## Sn$_2$ZrPbO$_8$ (Cmm2, orthorhombic)
PBE0 results
remark: doubtful: it includes the strain energy of another functional's geometry
ΔH$_{mix}$ relative to PbSn$_3$O$_8$ (Cmmm) and PbZr$_3$O$_8$ (Cmmm): 9.720 meV/atom